DFT results

Q: What does r²SCAN give for a Zn atom (bonded to 4 O; to 5 O without the defect; 2.38 Å from the defect) at an O vacancy holding one H (charge +1; as H on metal; the missing O was bonded to 1 In and 3 Zn; nearest metals Zn at 2.1 Å, Zn at 2.2 Å, Zn at 2.4 Å, In at 2.4 Å and Zn at 3.1 Å) in indium zinc oxide (amorphous, 1 In per 5 Zn) (remark: such values missed their lab check; a learned potential made the glass)?
A: The quadrupole coupling C_Q of ⁶⁷Zn is 34.4 MHz and the field-gradient asymmetry η is 0.60.

Task: estimate the HSE06 on r²SCAN geometries result for a Zn atom (with a share of the trapped electrons; neighbours O at 2.01, 2.05, 2.06 and 2.29 Å; nearest metal Zn at 2.63 Å; 1.67 Å from the defect) at an O vacancy with one H 2.5 Å away (charge -1; as H on metal; the missing O was bonded to 1 In and 3 Zn; the metals nearest to the vacant site are Zn at 1.5 Å, Zn at 1.7 Å, In at 2.1 Å, Zn at 2.1 Å and Zn at 3.1 Å) in indium zinc oxide (amorphous, 1 In per 3 Zn) (remark: such values missed their lab check; a learned potential made the glass; it may ionize in a larger cell; metals trap two of the electrons, and in HSE06 such forms are almost never as stable as charge +1).
Answer: quadrupole coupling C_Q of ⁶⁷Zn -21.8 MHz and field-gradient asymmetry η 0.56

Q: What does r²SCAN give for a Zn atom (bonded to 3 O and 1 H; to 4 O without the defect; 1.64 Å from the defect) at an O vacancy holding two H (charge 0; as two H on metals; the missing O was bonded to 4 Zn; nearest metals Zn at 1.6 Å, Zn at 2.1 Å, Zn at 2.1 Å, Zn at 2.7 Å and Zn at 3.5 Å) in gallium zinc oxide (amorphous, 1 Ga per 5 Zn) (remark: such values missed their lab check; a learned potential made the glass; includes a lasting rearrangement of the glass)?
A: The quadrupole coupling C_Q of ⁶⁷Zn is 15.8 MHz and the field-gradient asymmetry η is 0.17.

Task: estimate the LAK on r²SCAN geometries result for a Zn atom (bonded to 4 O at 1.88 to 2.13 Å) in gallium zinc oxide (amorphous, 1 Ga per 1 Zn) (defect-free, quenched sample 5) (remark: such values missed their lab check; a learned potential made the glass).
Answer: quadrupole coupling C_Q of ⁶⁷Zn 31.4 MHz

Q: What does r²SCAN give for a Zn atom (bonded to 4 O; 3.38 Å from the defect) at an O vacancy holding two H (charge +2; as one H on metal and a hydroxyl; the missing O was bonded to 1 Ga and 3 Zn; nearest metals Ga at 1.7 Å, Zn at 2.3 Å, Zn at 2.8 Å, Zn at 3.0 Å and Zn at 3.4 Å) in gallium zinc oxide (amorphous, 1 Ga per 2 Zn) (remark: such values missed their lab check; a learned potential made the glass)?
A: The quadrupole coupling C_Q of ⁶⁷Zn is -14.1 MHz and the field-gradient asymmetry η is 0.13.